First-principles data

compound & case & functional & remark & result \\
\hline
the reaction chd* → cyclo[CH2CHCHCHCHCH]* + H* on Si-terminated C49-TiSi2(021) (axes a < c < b) & chd: 1,3-cyclohexadiene & harmonic transition-state theory on r²SCAN+rVV10//rev-vdW-DF2 & the same calculation in rev-vdW-DF2 missed its lab check on barriers; the surface itself rearranges & log10 of the backward rate constant in s⁻¹ (300 °C, per site at unit coverages) 3.6 \\
reaction Mo(CH2CHCH2)Cp(CO)2* + O* → Mo(cyclo[CCHCHCHCH])(CH2CHCH2)(CO)2* + OH* on Mo(111) & - & harmonic transition-state theory on r²SCAN+rVV10//rev-vdW-DF2 & the same calculation in rev-vdW-DF2 missed its lab check on barriers & log10 of the backward rate constant in s⁻¹ (300 °C, per site at unit coverages) 4.3 \\
the reaction HCN* → CN* + H* on Si-terminated tetragonal MoSi2(112) & - & harmonic transition-state theory on RPBE//rev-vdW-DF2 & - & log10 of the backward rate constant in s⁻¹ (300 °C, per site at unit coverages) -1.5; log10 of the reaction probability per collision from the gas (300 °C) -6.3 \\
the reaction BH2OH* → BHOH* + H* on Ru(0001) & - & harmonic transition-state theory on rev-vdW-DF2 & this method missed its lab check on barriers; a bond is so stretched that an adsorbate may be little more than its pieces & log10 of the backward rate constant in s⁻¹ (300 °C, per site at unit coverages) 9.5 \\
*SiH → *H + *Si on Rh(211), Si precoverage 20.6 atoms/nm² & 1.07 nm² of surface per periodic cell & harmonic transition-state theory on RPBE//rev-vdW-DF2 & the surface itself rearranges; the layer rearranges into a lower form than its reference; an adsorbed state may be short-lived; the layer has a lower arrangement that the search missed; the barrier may be too high, as the path starts above the reactants' lowest state; counts from the reactant's rearranged layer; the top may be too high, as its layer is in a higher form than the reactant's; a lower path, on which other bonds change too, may exist & log10 of the backward rate constant in s⁻¹ (300 °C, per site at unit coverages) 3.2 \\
decomposition SiH3I* → SiH2I* + H* over Ni-terminated δ-Ni2Si(100), indexed with b < a < c & - & harmonic transition-state theory on RPBE//rev-vdW-DF2 & a pose with a barely broken bond is lower; it probably has a faster way to split & log10 of the backward rate constant in s⁻¹ (300 °C, per site at unit coverages) 10.5 \\